[r2SCAN with half a core hole] InGaZnO₄ (amorphous, low density, 5.53 g/cm³), O atom (neighbours Zn at 1.96 Å (which has 4 O), Zn at 2.14 Å (4 O), In at 2.14 Å (6 O), In at 2.21 Å (3 O); 2.95 Å from the defect) at an O vacancy (charge 0; the missing O was bonded to 2 In and 1 Zn; nearest metals In at 1.6 Å, In at 1.9 Å, Zn at 3.4 Å, Zn at 3.4 Å and Zn at 3.5 Å), 1 eV broadening, energy scale calibrated to ZnO's measured peak (remark: not checked against measurements; a learned potential made the glass): peak absorption cross section at the oxygen K edge (1st peak out of 2) = 1.20 Mb, σ_peak (O K-edge, 2nd of 2 peaks) = 1.00 Mb
[r2SCAN with half a core hole] non-crystalline In-Zn oxide of metal composition In:Zn = 5:1, O atom (neighbours In at 2.09 Å (which has 5 O), In at 2.09 Å (6 O), In at 2.11 Å (6 O)), defect-free, quenched sample 6, 1 eV broadening, energy scale calibrated to ZnO's measured peak (remark: not checked against measurements; a learned potential made the glass): peak absorption cross section at the oxygen K edge (1st peak out of 3) = 0.93 Mb, σ_peak (O K-edge, 2nd of 3 peaks) = 1.05 Mb, σ_peak (O K-edge XAS, peak 3 of 3) = 0.80 Mb
[r2SCAN with a full core hole] amorphous In-Zn oxide (In:Zn = 1:2), O atom (of a hydroxyl; neighbours Zn at 2.04 Å (which has 4 O), In at 2.16 Å (6 O), Zn at 2.20 Å (5 O); H at 0.974 Å; 0.97 Å from the defect) at interstitial H (charge +1; as a hydroxyl; nearest metals Zn at 2.4 Å, Zn at 2.5 Å, Zn at 2.5 Å, In at 2.6 Å and Zn at 2.6 Å), 1 eV broadening, energy scale calibrated to ZnO's measured peak (remark: not checked against measurements; a learned potential made the glass): peak absorption cross section at the oxygen K edge (1st peak out of 2) = 1.77 Mb, σ_peak (O K-edge, 2nd of 2 peaks) = 0.77 Mb
[r2SCAN with half a core hole] non-crystalline Ga-Zn oxide of metal composition Ga:Zn = 2:1, O atom (neighbours Ga at 1.89 Å (which has 4 O), Zn at 1.91 Å (3 O), Ga at 2.03 Å (3 O); 2.69 Å from the defect) at an O vacancy (charge 0; the missing O was bonded to 2 Ga and 1 Zn; nearest metals Ga at 1.5 Å, Ga at 1.7 Å, Zn at 2.6 Å, Zn at 3.2 Å and Ga at 3.6 Å), 1 eV broadening, energy scale calibrated to ZnO's measured peak (remark: not checked against measurements; a learned potential made the glass): peak absorption cross section at the oxygen K edge (1st peak out of 3) = 1.32 Mb, σ_peak (O K-edge, 2nd of 3 peaks) = 0.98 Mb, σ_peak (O K-edge XAS, peak 3 of 3) = 0.57 Mb
[r2SCAN with a full core hole] non-crystalline Ga-Zn oxide of metal composition Ga:Zn = 1:2, O atom (neighbours Zn at 1.80 Å (which has 3 O), Ga at 1.89 Å (4 O), Zn at 1.99 Å (5 O), Zn at 2.16 Å (4 O); 3.59 Å from the defect) at an O vacancy (charge +2; the missing O was bonded to 1 Ga and 3 Zn; nearest metals Zn at 2.5 Å, Zn at 2.7 Å, Zn at 2.8 Å, Zn at 2.9 Å and Ga at 3.0 Å), 1 eV broadening, energy scale calibrated to ZnO's measured peak (remark: not checked against measurements; a learned potential made the glass; includes a lasting rearrangement of the glass): peak absorption cross section at the oxygen K edge (1st peak out of 2) = 1.00 Mb, σ_peak (O K-edge, 2nd of 2 peaks) = 0.53 Mb
[r2SCAN with a full core hole] amorphous mixed oxide of indium, gallium and zinc in the atomic proportions 1:4:1, O atom (neighbours Ga at 1.83 Å (which has 4 O), Ga at 1.87 Å (4 O), In at 2.21 Å (6 O)), defect-free, quenched sample 4, 1 eV broadening, energy scale calibrated to ZnO's measured peak (remark: not checked against measurements; a learned potential made the glass): peak absorption cross section at the oxygen K edge (1st peak out of 3) = 1.27 Mb, σ_peak (O K-edge, 2nd of 3 peaks) = 0.95 Mb, σ_peak (O K-edge XAS, peak 3 of 3) = 0.96 Mb
[r2SCAN with a full core hole] amorphous mixed oxide of indium, gallium and zinc in the atomic proportions 1:1:2, O atom (neighbours Zn at 1.96 Å (which has 4 O), In at 2.03 Å (4 O), In at 2.07 Å (5 O)), defect-free, quenched sample 8, 1 eV broadening, energy scale calibrated to ZnO's measured peak (remark: not checked against measurements; a learned potential made the glass): peak absorption cross section at the oxygen K edge (1st peak out of 3) = 0.79 Mb, σ_peak (O K-edge, 2nd of 3 peaks) = 0.86 Mb, σ_peak (O K-edge XAS, peak 3 of 3) = 0.37 Mb